Calculated properties

C$_{14}$H$_{11}$GdN$_2$O$_{11}$ [#2] / r²SCAN+rVV10 / 2p-projected electron count per N site in the occupied bands: 3.5 / normalized first moment of the occupied N 2p projected density of states about the VBM: -3.73 eV / 1s-projected electron count per H site in the occupied bands: 0.5 / normalized first moment of the occupied H 1s projected density of states about the VBM: -6.24 eV / 5d-projected electron count per Gd site in the occupied bands: 1.2 / normalized first moment of the occupied Gd 5d projected density of states about the VBM: -3.29 eV
PdIrZr$_2$ [#38] / r2SCAN / rigidity modulus: 30.9 GPa / Young's modulus: 87.4 GPa / Poisson coefficient: 0.41 / mass density: 10.8 g cm⁻³ / bulk modulus of elasticity: 159 GPa / elastic anisotropy (universal index): 11
Rh$_9$V$_2$Mg [#123] / r2SCAN / real permittivity ε′ at 633 nm: -21 / imaginary part of the dielectric function at 633 nm: 55
Y2Co15Cu2 [R-3m] / r2SCAN / ρλ along the worst axis: 16.3 ×10⁻¹⁶ Ω m² / degree of spin polarization of the current: 76 %
AuFr$_4$Br$_3$ [#65] / r²SCAN+rVV10 / ΔE(VB1–VB2): 0.92 eV
villiaumite (sodium fluoride) / r²SCAN shifted to the HSE06 gap / direct-transition absorption onset at α = 10 × 10⁴ cm⁻¹: 8.99 eV / direct absorption coefficient at 589 nm: 0.00 per μm / ideal solar cell efficiency η (thickness L = 0.5 μm, direct absorption): 0.0 %
Bi$_2$GaIn$_6$ [#12] / r²SCAN+rVV10 / real permittivity ε′ at 633 nm: -32 / imaginary part of the dielectric function at 633 nm: 25
CaSnS$_2$O$_8$ [#164] / r2SCAN / bulk elastic modulus: 65 GPa
Al$_4$ZnPd$_3$Y$_2$ [#115] / r2SCAN / bare intraband plasma frequency ħω_p: 5.10 eV / minimum unscreened ħω_p over polarizations: 3.63 eV / first (lowest) plasmon energy: 14.16 eV / negative of the ratio of the real to the imaginary part of the permittivity at 633 nm: 1.2 / solar absorptance at zero transmittance: 31 % / daylight transmittance of a 10 nm film: 45 %
monoclinic ErO2H2Br [P21/m] / HSE06 (remark: 4f levels left out) / calculated E$_g$ (direct): 5.24 eV
Al$_3$Mo$_4$Nb$_2$C$_3$ [#15] / r2SCAN / 2p-projected electron count per C site in the occupied bands: 3.1 / centre of gravity of the occupied C 2p states with respect to the Fermi energy: -5.39 eV
Pt$_4$Co [#139] / r2SCAN / bandgap calculated with spin–orbit coupling (SOC): 0.00 eV
CrKRb$_2$F$_6$ [#87] / r²SCAN+U / density-of-states mass of conduction electrons: 4.1 mₑ / N$_C$ (300 K): 2.1e+20 per cm³ / E(next same-spin CB) − E(lowest CB): 0.00 eV / energy separation to the opposite-spin conduction band minimum: 0.86 eV / m$_h$* (DOS): 21 mₑ / VB effective density of states at 300 K: 2.4e+21 per cm³
SnRuLa$_3$ [#2] / r2SCAN / ρλ along the worst axis: 38.9 ×10⁻¹⁶ Ω m²
GaCdSbS [#160] / r²SCAN+rVV10 / density-of-states mass of conduction electrons: 0.12 mₑ / N$_C$ (300 K): 1e+18 per cm³ / energy separation between the two lowest conduction bands: 0.92 eV / hole effective mass: 0.35 mₑ / m$_h$* (DOS): 0.85 mₑ / VB effective density of states at 300 K: 2e+19 per cm³
NiScON [P4/mmm] / r2SCAN / ab-plane effective electron mass: 1.2 mₑ / electron effective mass along the c axis: 0.95 mₑ